Simulation summary

reaction Ni(tmeda)Cl2* → NiCl2* + tmeda* on Al/Ni-terminated NiAl(110) precovered with 21.9 Ni per nm², 1.64 nm² cell, tmeda: tetramethylethylenediamine; optB88-vdW//rev-vdW-DF2 (remark: the same calculation in rev-vdW-DF2 missed its lab check on clean surfaces' barriers; the path may rise further; only an estimate, as no saddle converged); transition-state level on the energy profile, with the gas-phase reactant as zero -2.71 eV
Al8SbAs7 (F-43m), Ni on Al's site, an ordered alloy, on the 16e site with 3 As + 1 Sb neighbours at a mean 2.49 Å; DD-RSH-CAM (remark: may be too deep; less sure for a partly filled d or f shell; a less sure level; this method missed its lab check); (0/−) charge transition level above the VBM 0.47 eV; (0/−) charge transition level below the CBM 1.32 eV
an extra Mo atom in amorphous La2Si2O7, charge +5, mean over cells' lowest sites; r2SCAN (remark: a learned potential made the glass); Bader effective charge of Mo, positive for electron loss 2.52 e; total magnetization 1 Bohr magnetons
bulk SnF4 crystal (I4/mmm), etch reaction SnF4(s) + 4 HNMe2(g) → Sn(NMe2)4(g) + 4 HF(g); ωB97M-V//r²SCAN+rVV10 (remark: only r2SCAN+rVV10 has a lab check's verdict); energy of the overall reaction per atom removed 4.09 eV
CHOH adsorbed on Ir(111) precovered with 1.9 (Cp) per nm², 1.61 nm² cell; optB88-vdW//rev-vdW-DF2 (remark: the same calculation in rev-vdW-DF2 missed its lab check on clean surfaces; the layer has a lower arrangement that the search missed); ΔEf (vs. CH4(g), H2O(g), H2(g)) 1.06 eV
HfC (Fm-3m), nickel-for-carbon substitution; r2SCAN; QTAIM atomic charge q(Ni) -1.23 e; Ni magnetic moment 0 Bohr magnetons; trace of the relaxation volume tensor 8.8 Å³; minimum Ni-Hf distance 2.46 angstrom
(Ca, Sn)-codoped w-GaN with Ca on 16.7% and Sn on 16.7% of cation sites, stress-free, one quasi-random Ga32Ca8Sn8N48 cell, lowest unconstrained path found for polarization reversal in 48 formula units; PBEsol (remark: not checked against measurements); ferroelectric switching barrier 75.6 meV per formula unit
single Mg adatom at a densely packed step edge of W(110); transition-state theory on RPBE with r²SCAN+rVV10's prefactor (remark: the same calculation in r2SCAN+rVV10 missed its lab check on barriers); hop-over (roll-over) step-descent rate per path at 25 °C 11000 s⁻¹; hop-over (roll-over) step-descent rate per path at 100 °C 570000 s⁻¹; hop-over (roll-over) step-descent rate per path at 250 °C 5.2e+07 s⁻¹; hop-over (roll-over) step-descent rate per path at 400 °C 6.4e+08 s⁻¹
a-HfO2 (6.7 OH/nm²), band of the antisymmetric Hf-O stretch of O bonded to two Hf (mixed with the bend of OH bonded to two Hf; one mode per cell) at the reacting site after the step O-H* + HfCl4 → O-HfCl3* + HCl, 1.2 nm² cell; PBEsol (remark: not checked against measurements; one small patch, and a learned potential made the glass; the product may have lower forms; rough, from few k-points); in-plane infrared intensity Ix + Iy per cell 510 km/mol
O interstitial in the interfacial region of Al2O3 on Ga-terminated (001) GaAs, 0.5 Å into the GaAs from interface 2, the lower cation-terminated (001) face of GaAs against Al2O3, bonded to 1 As + 1 Ga at charge 0, bonded to 1 Al + 2 Ga at charge -2; HSE06 (remark: one site in one model); total spin magnetic moment (q = 0) 0.00 Bohr magnetons; length of the shortest bond formed by the O atom, with As, charge state 0 1.740 angstrom; IAO partial charge on O (charge state 0) -0.78 e
clean m-ZrO2(-111), Cl atom (bonded to Si; 3.8 Å above the adsorbate-free surface's top heavy atom) of intact adsorbed SiCl4, coverage 0.75 per nm²; r²SCAN ΔSCF on r²SCAN+rVV10 geometries (remark: not checked against measurements; at best metastable, as a reacted form is lower); Cl 2p3/2 core-level shift (CLS) from the line of Cl bound to Si in gas-phase SiCl4 -3.09 eV; initial-state contribution to the Cl 2p3/2 core-level shift relative to Cl bonded to Si in gas-phase SiCl4 -1.83 eV; screening contribution to the Cl 2p3/2 binding energy shift with respect to Cl bound to Si in gaseous SiCl4 -1.26 eV
aqueous-phase reaction in which peroxyacetic acid oxidizes the Si–H bond of the silicon model cluster SiH(SiH3)F–H, 3 further explicit waters, etchant at 1 mol/L, multistep oxidation; ωB97M-V/SMD//B3LYP-D4 (remark: this method missed its lab check); gas-phase electronic contribution to the activation free energy at 25 °C 74.4 kJ mol⁻¹; continuum solvation contribution to the Gibbs energy of activation at 25 °C -33.3 kJ mol⁻¹; zero-point correction to the Gibbs free energy barrier at 25 °C -1.5 kJ mol⁻¹; thermal enthalpy term ΔH‡_therm of the Gibbs energy of activation at 25 °C 0.7 kJ mol⁻¹; activation entropy term −TΔS‡ at 25 °C 45.7 kJ mol⁻¹